compound, space group, theory, result
Ca2Mg3Pt2Ga, Cm, DFT-r2SCAN, stiffness coefficient c11 74.9 GPa; stiffness coefficient c12 36.3 GPa; stiffness coefficient c13 31.9 GPa; stiffness coefficient c22 92.3 GPa; stiffness coefficient c23 56.3 GPa; stiffness coefficient c33 89.4 GPa
ordered Ba0.8Sr0.2S, "Immm, no. 71", r²SCAN+rVV10, stiffness coefficient c44 19.8 GPa; stiffness coefficient c55 45.6 GPa; stiffness coefficient c66 19.7 GPa
As2Te5, "C2/m, no. 12", r²SCAN+rVV10, stiffness coefficient c46 -12.3 GPa
Pt5Rh5Co2, "C2/m, no. 12", DFT-r2SCAN, stiffness coefficient c11 362 GPa; stiffness coefficient c12 200 GPa; stiffness coefficient c13 194 GPa; stiffness coefficient c22 344 GPa; stiffness coefficient c23 181 GPa; stiffness coefficient c33 349 GPa
Zn3Pt4Sr2Ge, "P-4m2, no. 115", DFT-r2SCAN, stiffness coefficient c11 136 GPa; stiffness coefficient c12 65.5 GPa; stiffness coefficient c13 99.5 GPa; stiffness coefficient c33 139 GPa; stiffness coefficient c44 33.4 GPa; stiffness coefficient c66 12.9 GPa
FeP3O11, C2/c, r²SCAN+U, stiffness coefficient c44 19.9 GPa; stiffness coefficient c55 39.5 GPa; stiffness coefficient c66 16.4 GPa; stiffness coefficient c15 16.0 GPa; stiffness coefficient c25 3.6 GPa; stiffness coefficient c35 14.4 GPa
Ag6Mg5Sc, "Immm, no. 71", DFT-r2SCAN, stiffness coefficient c11 132 GPa; stiffness coefficient c12 59.2 GPa; stiffness coefficient c13 23.1 GPa; stiffness coefficient c22 94.2 GPa; stiffness coefficient c23 64.2 GPa; stiffness coefficient c33 131 GPa
GaMgSc2C, "P4/mmm, no. 123", DFT-r2SCAN, stiffness coefficient c11 215 GPa; stiffness coefficient c12 44.4 GPa; stiffness coefficient c13 47.0 GPa; stiffness coefficient c33 160 GPa; stiffness coefficient c44 67.0 GPa; stiffness coefficient c66 68.9 GPa